At the PBEsol level, Si: silicon with 2 C and 1 F added, structure 6f2fc0 shows an energy from the start of -3.88 eV.